DFT results

* Mo(NtBu)2(NMe2)2 adsorbed on hydroxylated monoclinic ZrO2(-111), with 4.5 bridging OH per nm², coverage 0.56 × 10¹⁴ cm⁻², molecular state: r2SCAN+rVV10 (remark: a bond of the surface opens) shortest bond from adsorbate N to surface Zr 2.39 Å, shortest bond from adsorbate Mo to surface O 2.29 Å, shortest hydrogen bond (O-H···N, from the surface's H to the acceptor) 1.72 Å, largest change in Mo-N bond length on adsorption 0.206 Å, largest change in C-N bond length on adsorption 0.028 Å, largest change in C-H bond length on adsorption -0.016 Å